Within HSE06, Si on Zr's site next to Sr on Zr's site in monoclinic ZrO2 [P21/c] (charge -1, spin 1/2, about C1 symmetry, nucleus: Zr with 7 O at 2.07 to 2.28 Å, 2.17 Å from the atom with the most spin) (remark: this charge is never the stable one; the isotropic part is numerically unsure by about 3 MHz; the isotropic part lacks core polarization) is found to have a ⁹¹Zr isotropic hyperfine coupling constant of 6.92 MHz.